{"compound": "HfZrO4", "space_group": "Pc", "system": "La on Zr's site next to W on Hf's site, polar orthorhombic phase, Hf and Zr in alternate (001) planes, charge -3, spin 1, about C1 symmetry, nucleus: La with 8 O at 2.22 to 2.65 Å, part of the defect, 3.66 Å from the atom with the most spin", "method": "r2SCAN on HSE06 geometries", "remark": "hardly checked against measurements for such a metal; the isotropic part lacks core polarization", "¹³⁹La isotropic hyperfine coupling constant [MHz]": 2.88, "¹³⁹La dipolar hyperfine term A_dip (A∥ = A_iso + 2A_dip) [MHz]": 0.45}
{"compound": "AlAs (F-43m) with Se on 6.25% of the As sites (1.4×10²¹ cm⁻³)", "system": "periodic array of neutral dopants, at the undoped r2SCAN lattice, no spin-orbit coupling", "method": "LAK on r2SCAN geometries", "remark": "not checked against measurements", "E_F − E_CBM of the pure host at equal electron concentration with a homogeneous compensating background charge [eV]": 0.446}
{"compound": "the reaction CF2C(O)CC(CF3)O* → CF3C(O)CC(CF)O* + F* on Al/Cu-terminated θ-CuAl2(101)", "method": "harmonic transition-state theory on optB88-vdW//rev-vdW-DF2", "remark": "the same calculation in rev-vdW-DF2 missed its lab check on barriers; the surface itself rearranges", "log10 of the forward rate constant in s⁻¹ at 200 °C": 7.4, "log10 of the forward rate constant in s⁻¹ at 300 °C": 8.4, "log10 of the forward rate constant in s⁻¹ at 400 °C": 9.0, "log₁₀(k_−1/s⁻¹), reverse step, per site with θ = 1 for each reacting adsorbate, T = 300 °C": -5.8}
{"compound": "non-crystalline In-Zn oxide of metal composition In:Zn = 1:5", "system": "In atom (bonded to 4 O; 3.93 Å from the defect) at an O vacancy (charge +2; the missing O was bonded to 2 In and 2 Zn; nearest metals In at 2.4 Å, In at 2.5 Å, Zn at 2.6 Å, Zn at 2.6 Å and Zn at 3.4 Å)", "method": "HSE06 on r2SCAN geometries", "remark": "such values missed their lab check, which had only other elements; a learned potential made the glass", "¹¹⁵In NMR quadrupolar coupling parameter C_Q [MHz]": -238}
{"compound": "Ti at the coincidence interface of Mo(110) with Ti(0001)", "system": "one impurity atom per 1.05 nm², near-coincidence match of 15:14 surface cells, in-plane rotation 0.4°, misfit accommodated by straining the titanium 1.4% and -0.6%", "method": "DFT-PBEsol", "remark": "the same calculation in r2SCAN missed its lab check; an idealized interface, with no sites tried inside the Ti; the partner has distorted; a lower, rearranged form isn't counted", "Rice-Wang embrittlement energy per solute atom, signed negative for embrittlers and positive for cohesion enhancers, solute ending up on the Mo fracture surface [eV]": -0.26}
{"compound": "the transition state of the gas-phase silylation Ir(acac)3 + SiH4 → Ir(SiH3)(acac)2 + Hacac", "system": "singlet path; Hacac: acetylacetone (enol), acac: acetylacetonate", "method": "ωB97X-D3(BJ)", "r_H–O (forming bond) [angstrom]": 1.39, "MBO of the forming H–O bond": 0.23}
{"compound": "Al₃Nb", "space_group": "I4/mmm", "system": "Mo incorporated on the Nb sublattice", "method": "optB86b-vdW on r2SCAN geometries", "remark": "not checked against measurements", "defect formation energy of dissolved Mo, chemical potentials fixed by bulk Mo and bulk Nb [eV]": 0.45}
{"compound": "reaction Hf(N(CH3)2)3(Cp)* → Hf(CH3NCH2)(N(CH3)2)2(Cp)* + H* on Hf/N-terminated HfN(100)", "method": "harmonic transition-state theory on rev-vdW-DF2", "remark": "this method missed its lab check on barriers", "log10 of the forward rate constant in s⁻¹ at 200 °C": 2.6, "log10 of the forward rate constant in s⁻¹ at 300 °C": 4.4, "log10 of the forward rate constant in s⁻¹ at 400 °C": 5.7, "log₁₀(k_−1/s⁻¹), reverse step, per site with θ = 1 for each reacting adsorbate, T = 300 °C": -5.6, "log10 of the reactive sticking probability at 300 °C": 0.0}
{"compound": "non-crystalline In–Ga–Zn oxide with [In]:[Ga]:[Zn] = 3:1:2", "system": "In atom (with a share of the trapped electrons; neighbours O at 2.16, 2.23, 2.27, 2.28 and 2.36 Å; nearest metal In at 3.05 Å; 1.74 Å from the defect) at an O vacancy with one H 2.0 Å away (charge -1; as H on metal; the missing O was bonded to 3 In; the metals nearest to the vacant site are In at 1.7 Å, In at 1.7 Å, In at 2.2 Å, Ga at 3.6 Å and Ga at 3.6 Å)", "method": "r2SCAN ΔSCF", "remark": "not checked against measurements; a learned potential made the glass; metals trap two of the electrons, and in HSE06 such forms are almost never as stable as charge +1; without the cell's charged background, about 0.2 eV higher per unit of positive charge", "In 3d core-level shift (CLS) from the mean In binding energy in the pristine film [eV]": -0.10}
{"compound": "near-interface C_O plus H in an a-SiO₂/a-InGaZnO₄ stack", "system": "1.7 Å from interface 1 on the amorphous InGaZnO₄ side", "method": "DFT-HSE06", "remark": "one site in one model; the passivant doesn't stay bonded at the defect; its depth differs with its charge; not checked against measurements", "binding energy of H relative to a free H atom (positive if bound), charge state 0 before and after binding [eV]": 3.40}
{"compound": "C-type O₃Sc₂", "system": "N incorporated on the O sublattice, μ_tot(q = 0) = 1 μB, μ_tot(q = -1) = 0 μB", "method": "DFT-r2SCAN", "remark": "this method missed its lab check", "transition level ε(-1/0) measured from the VBM [eV]": 1.46, "transition level ε(-1/0) measured down from the CBM [eV]": 2.98}
{"compound": "Si-I", "system": "Sn–Se complex (Sn_{Si}–Se_{Si}), charge +1, spin 1/2, about C3v symmetry, nucleus: Si with 4 Si at 2.35 to 2.36 Å, 8.15 Å from the atom with the most spin, mean of 3 alike", "method": "r2SCAN on HSE06 geometries", "remark": "probably depends on the cell's size", "local spin population from Voronoi analysis [electrons]": 0.003}
{"compound": "non-crystalline Ga-Zn oxide of metal composition Ga:Zn = 1:1", "system": "O atom (bonded to 2 Ga and 1 Zn; 3.91 Å from the defect) at an O vacancy holding two H (charge +2; as one H on metal and a hydroxyl; the missing O was bonded to 1 Ga and 2 Zn; nearest metals Ga at 1.7 Å, Zn at 2.1 Å, Zn at 2.1 Å, Zn at 2.9 Å and Zn at 3.8 Å)", "method": "DFT-r2SCAN", "remark": "not checked against measurements; a learned potential made the glass; without the cell's charged background, about 0.2 eV higher per unit of positive charge; with the core hole its sign may differ", "ΔE_B(O 1s, initial state) with respect to the pristine-film O average [eV]": 0.07, "O 1s binding energy shift without final-state effects, relative to the same atom in the absence of the defect [eV]": 0.21}
{"compound": "reaction Rh(CH2CHCH2)(CO)2* → Rh(CO)2* + CH2CHCH2* on Si-terminated MnP-type RhSi(011) (axes b < a < c) precovered with 3.8 CH2CHCH2 per nm²", "system": "slab cell with a surface area of 1.58 nm²", "method": "harmonic transition-state theory on r2SCAN+rVV10//rev-vdW-DF2", "remark": "the same calculation in rev-vdW-DF2 missed its lab check on clean surfaces' barriers; the layer has a lower arrangement that the search missed; the saddle has no imaginary mode on a rigid slab; the surface itself rearranges; may be too fast, as any rise to the separated fragments isn't counted", "log10 of the forward rate constant in s⁻¹ at 200 °C": 9.2, "log10 of the forward rate constant in s⁻¹ at 300 °C": 10.2, "log10 of the forward rate constant in s⁻¹ at 400 °C": 10.8}
{"compound": "beta-Ga2O3", "space_group": "C2/m", "system": "Fe on Ga's site next to Mg on Ga's site, in its lowest form at each charge", "method": "DFT-HSE06", "remark": "the supercell may bias an open shell's anisotropy; not checked against measurements", "change in defect formation energy at -1.5% volumetric strain under hydrostatic deformation, charge state 0 [meV]": 28, "change in defect formation energy at +1.5% volumetric strain under hydrostatic deformation, charge state 0 [meV]": -33, "E_form(ε_biax = -2%) − E_form(ε_biax = 0), (001) plane, q = 0 [meV]": 49, "E_form(ε_biax = +2%) − E_form(ε_biax = 0), (001) plane, q = 0 [meV]": -100, "formation energy change ΔE_form of the defect in charge state 0 (uniaxial stress ∥ [100], -1% strain) [meV]": 41, "formation energy change ΔE_form of the defect in charge state 0 (uniaxial stress ∥ [100], +1% strain) [meV]": -46}
{"compound": "cuprite Cu₂O", "system": "vacancy–N complex (Va_{O}–N_{O}), charge 0, Cs but nearly C2v symmetry, local vibrational mode: the 2nd highest of 3", "method": "HSE06 at r2SCAN's lattice", "remark": "its lab check passed, but had no case like this", "ν_harm [cm⁻¹]": 701}
{"compound": "shorted parallel-plate capacitor made of (0001)-oriented WZ ZnO and (111)-oriented, vanadium-terminated VN electrodes", "system": "film: 8 cation layers, single domain, electrodes: rock-salt VN strained to film", "method": "r2SCAN+rVV10", "remark": "not checked against measurements", "lower principal epitaxial strain of the electrode on the film (tensile positive) [%]": -3.5, "algebraically larger principal strain of the electrode made commensurate with the film (compression negative) [%]": -3.5}
{"compound": "non-crystalline In–Ga–Zn oxide with [In]:[Ga]:[Zn] = 3:1:1", "system": "O atom (bonded to 4 In; 3.28 Å from the defect) at interstitial H (charge -1; as a hydroxyl; nearest metals Zn at 2.4 Å, Zn at 2.7 Å, In at 2.7 Å, In at 2.9 Å and In at 2.9 Å)", "method": "HSE06 on r2SCAN geometries", "remark": "such values missed their lab check; a learned potential made the glass; metals trap two of the electrons, and in HSE06 such forms are almost never as stable as charge +1; includes a lasting rearrangement of the glass", "C_Q (e²qQ/h) of ¹⁷O [MHz]": -2.53}
{"compound": "Ni₃Si", "space_group": "Pm-3m", "system": "Mo incorporated on the Ni sublattice", "method": "DFT-r2SCAN", "remark": "not checked against measurements", "defect formation energy of dissolved Mo, chemical potentials fixed by bulk Mo and bulk Ni [eV]": 1.71}
{"compound": "strontium interstitial in amorphous La₂O₃", "system": "E_F at midgap", "method": "DFT-r2SCAN", "remark": "not checked against measurements; a learned potential made the glass", "lowest-energy charge state [e]": 2}
{"compound": "Zr_Ta in Ta(110) (site depth 4.6 Å)", "method": "rev-vdW-DF2", "remark": "this method missed its lab check on pure metals", "substitution energy E_sub (Zr on the Ta site, elemental solid reference states) [eV]": 0.47}
{"compound": "the reaction Rh(acac)(CO)2* + H* → Rh(CO)2* + Hacac* on Rh(100)", "system": "Hacac: acetylacetone (enol), acac: acetylacetonate", "method": "harmonic transition-state theory on optB88-vdW//rev-vdW-DF2", "remark": "the same calculation in rev-vdW-DF2 missed its lab check on barriers; DFT didn't follow the whole path", "log10 of the forward rate coefficient in s⁻¹ per surface site at 200 °C, for unit coverages of the reactants": -1.9, "log10 of the forward rate coefficient in s⁻¹ per surface site at 300 °C, for unit coverages of the reactants": 0.9, "log10 of the forward rate coefficient in s⁻¹ per surface site at 400 °C, for unit coverages of the reactants": 2.8, "log₁₀(k_−1/s⁻¹), reverse step, per site with θ = 1 for each reacting adsorbate, T = 300 °C": 2.9}
{"compound": "C", "space_group": "Fd-3m", "system": "cleavage on the (311) plane, cut between atomic planes 0.80 Å apart", "method": "PBEsol on rescaled r2SCAN geometries", "remark": "not checked against measurements; may be of another magnetic state", "relaxed cleavage energy (sum over both faces, 1×1 cell) [J/m²]": 12.81, "ideal work of separation W_sep to create two unrelaxed surfaces [J/m²]": 15.79, "σ_max of the rigid traction–separation curve (estimated at the r²SCAN peak position) [GPa]": 184.1}
{"compound": "Si-O bond-breaking step in wet etching of low-k SiCOH (modeled by the Si(CH₃)(OH)₂-OSiH₃ cluster) by H₃PO₄ in water", "system": "extra explicit waters: 4, etchant: 1 M, mechanism: associative", "method": "ωB97M-V/SMD//B3LYP-D4", "remark": "this method missed its lab check; the change with temperature is unreliable", "ΔG‡ at 80 °C (maximum rise in G from the reactants or any prior minimum) [kJ/mol]": 94.5, "log10 of the Eyring rate constant per bond (s⁻¹) at 80 °C and 1 M etchant": -1.1, "ΔG‡ at 160 °C (maximum rise in G from the reactants or any prior minimum) [kJ/mol]": 112.3, "log10 of the Eyring rate constant per bond (s⁻¹) at 160 °C and 1 M etchant": -0.6}